Simulation summary

α-Ga2O3:Sn (R-3c) with Sn_Ga on 3.12% of Ga sites, 1.3×10²¹ cm⁻³, neutral dopants in a periodic supercell, undoped r2SCAN lattice parameters, without SOC / TASK on r²SCAN geometries (remark: not checked against measurements) / calculated energy gap of the pure host crystal: 4.579 eV
BP (F-43m) with O on 3.12% of the P sites (1.3×10²¹ cm⁻³), periodic array of neutral dopants, at the undoped r2SCAN lattice, site symmetry 3m, no spin-orbit coupling / HSE06 on r²SCAN geometries (remark: not checked against measurements) / calculated energy gap of the pure host crystal: 1.963 eV
Si3Ge (space group P-4m2) in which Tl replaces 2.08% of the Si atoms (7.5×10²⁰ cm⁻³), chemically ordered alloy, neutral supercell dopants, site coordinated by 2 Si + 2 Ge, host r2SCAN lattice constants, mm2 site symmetry, SOC neglected / LAK on r²SCAN geometries (remark: not checked against measurements) / calculated energy gap of the pure host crystal: 0.929 eV
Tl-doped 3C-SiC (F-43m) with 6.25% of the C sites substituted (3.0×10²¹ cm⁻³), neutral dopants in a periodic supercell, undoped r2SCAN lattice parameters, without SOC / LAK on r²SCAN geometries (remark: not checked against measurements) / calculated energy gap of the pure host crystal: 2.134 eV
bulk AlP (F-43m) in which 1.56% of the phosphorus sites are occupied by silicon (impurity density 3.8×10²⁰ cm⁻³), periodic doping, neutral charge state, lattice vectors held at pristine r2SCAN values, -43m symmetry at the dopant, SOC off / TASK on r²SCAN geometries (remark: not checked against measurements) / calculated energy gap of the pure host crystal: 2.491 eV
wurtzite CdS (P63mc) with an In-for-Cd substitution level of 1.39%, 2.8×10²⁰ per cm³, regular array of uncharged dopant atoms, r2SCAN+rVV10-optimized cell of the undoped host, spin-orbit effects omitted / TASK on r²SCAN geometries (remark: not checked against measurements) / calculated energy gap of the pure host crystal: 2.785 eV
AlAs (F-43m) with Mg on 1.56% of the Al sites (3.4×10²⁰ cm⁻³), periodic array of neutral dopants, at the undoped r2SCAN lattice, no spin-orbit coupling / r²SCAN (remark: not checked against measurements) / calculated energy gap of the pure host crystal: 1.808 eV
heavily Pb-doped GaN (P6₃mc) at a doping level of 6.1×10²⁰ cm⁻³ (1.39% of Ga replaced), neutral dopants in a periodic supercell, undoped r2SCAN lattice parameters, without SOC / TASK on r²SCAN geometries (remark: not checked against measurements) / calculated energy gap of the pure host crystal: 2.982 eV / calculated HOMO–LUMO gap of the doped supercell over the sampled k-points: 0.453 eV